Simulation summary

At the MACE-MPA-0 (machine-learned potential) level, RuCo2Ir2ZnGa2 (space group P4mm, no. 99) shows a lowest q = 0 optical phonon frequency ν_opt (minus sign if imaginary) of -45.04 cm⁻¹. At the SG4 level, ordered AgInS1.5Te0.5 (space group C2, no. 5) shows a lowest q = 0 optical phonon frequency ν_opt (minus sign if imaginary) of 21.95 cm⁻¹.